(V_O + F) near the interface of polar-oriented GaN with overlying SiO2, 1.4 Å into the amorphous SiO2 from interface 2, the N face, (000-1), of GaN against SiO2 by HISS (remark: one site in one model; its depth differs with its charge; the same calculation in HSE06 missed its lab check) -> +1/-1 trap level above the GaN valence band edge 3.81 eV
nitrogen-vacancy–fluorine complex near the interface of Al2SiO5-capped GaN(0001), 0.8 Å into the GaN from interface 2, the N face, (000-1), of GaN against Al2SiO5 by HSE06 hybrid DFT (remark: one site in one model; one charge is only metastable; includes a wider rearrangement of the stack; this method missed its lab check) -> +2/+1 trap level above the GaN valence band edge 3.64 eV
vacancy on the Ga site near the interface of HfO2 and GaN (0001), 3.5 Å into the GaN from interface 1, the Ga face, (0001), of GaN against HfO2, at a site bonded to 4 N by TASK (remark: one site in one model; a metastable level in HSE06; a broken-symmetry spin state; the same calculation in HSE06 missed its lab check) -> 0/-1 trap level above the GaN valence band edge 0.38 eV
V_Ga + 3 H near the Al2O3/GaN(0001) interface, 0.8 Å into the GaN from interface 1, the Ga face, (0001), of GaN against Al2O3 by TASK (remark: one site in one model; a metastable level in HSE06; the defect moves or rebonds away from this site; includes a wider rearrangement of the stack; an unsure charge correction; the same calculation in HSE06 missed its lab check) -> +4/+3 trap level above the GaN valence band edge 0.63 eV
N dangling bond backed by two Si, with the N replaced by O, near the interface of Si3N4 on polar GaN, 2.5 Å into the amorphous Si3N4 from interface 2, the N face, (000-1), of GaN against Si3N4 by HISS (remark: one site in one model; the glass itself may hold the carrier; its depth differs with its charge; the same calculation in HSE06 missed its lab check) -> +1/0 trap level above the GaN valence band edge 0.98 eV